Computed values

* LaSi$_{10}$ (No. 194), (0001) surface plane, outermost layer LaSi$_{10}$, subsurface LaSi$_{10}$: r2SCAN γ$_{surf}$ 0.83 J/m2
* ZrNiP$_2$ (No. 129), (112) surface plane, outermost layer P, subsurface Zr: r2SCAN γ$_{surf}$ 1.37 J/m2
* Ti$_2$Cu (No. 139), (103) surface plane, outermost layer Ti$_2$Cu, subsurface Ti$_2$Cu: r2SCAN γ$_{surf}$ 2.09 J/m2
* BaRh$_2$P$_2$ (No. 139), (001) surface plane, outermost layer half a layer of Ba, subsurface P: r2SCAN γ$_{surf}$ 0.69 J/m2
* antipolar orthorhombic ZrO$_2$, (010) surface plane, outermost layer O, subsurface Zr, O and O: r2SCAN γ$_{surf}$ 1.87 J/m2; vs expt.: ZrO2 (monoclinic, P21/c): mean surface energy = 1.9 J/m² (surface enthalpy, derived from calorimetric data)
* Zr$_2$InN (No. 166), (10-14) surface plane, outermost layer Zr, subsurface InN: r2SCAN γ$_{surf}$ 1.26 J/m2
* Y$_4$C$_3$ (No. 220), (110) surface plane, outermost layer half a layer of Y, subsurface Y: r2SCAN γ$_{surf}$ 1.79 J/m2
* rock-salt BaTe (No. 225), (210) surface plane, outermost layer BaTe, subsurface BaTe: r2SCAN+rVV10 γ$_{surf}$ 0.56 J/m2
* cubic double perovskite Ba$_2$CaOsO$_6$, (110) surface plane, outermost layer 2 O, subsurface Ba$_2$CaOsO$_2$: r2SCAN γ$_{surf}$ 1.00 J/m2
* CuSb$_6$O$_8$(SO$_4$)$_2$ (No. 2), (01-1) surface plane, outermost layer O, subsurface OS: r2SCAN+rVV10 γ$_{surf}$ 0.50 J/m2
* ScRh$_3$Si$_7$ (No. 167), (10-11) surface plane, outermost layer half a layer of RhSi, subsurface Si, Si, RhSi and Sc: r2SCAN γ$_{surf}$ 1.69 J/m2
* C14 SrMg$_2$ (No. 194), (10-10) surface plane, outermost layer Sr$_2$Mg, subsurface 2 Mg: r2SCAN γ$_{surf}$ 0.59 J/m2